- Ta4AlC3 (P63/mmc): r²SCAN, harmonic (remark: the same as without the splitting, since it is a metal in r²SCAN) highest zone-center phonon frequency with LO-TO splitting 680 cm-1
- ZrSiS (P4/nmm, no. 129): LAK (remark: the same as without the splitting, since it is a metal in LAK) highest zone-center phonon frequency with LO-TO splitting 344 cm-1